First-principles data

Task: estimate the r2SCAN meta-GGA result for a neutral Tl monovacancy in Rb2KTlI4 (space group P2/m, monoclinic) (32-atom cell, from the pure elements).
Answer: defect formation energy 2.47 eV

Task: estimate the OFR2 result for a neutral Zr-on-Ca antisite in Ca2ZrPd9 (space group P4/mmm) (24-atom cell, from the pure elements) (remark: doubtful: it includes the strain energy of another functional's geometry).
Answer: defect formation energy -1.52 eV

Q: What does MS0 give for neutral interstitial Ar in silver tetrabromomercurate(II) (space group I-42m, tetragonal) (35-atom cell, from the pure elements) (remark: doubtful: it includes the strain energy of another functional's geometry)?
A: The defect formation energy is 0.82 eV.

Q: What does HSE06 hybrid DFT give for neutral As on the Au site in SrAuAs (space group P-6m2, hexagonal) (24-atom cell, from the pure elements) (remark: doubtful: it includes the strain energy of another functional's geometry)?
A: The defect formation energy is 1.06 eV.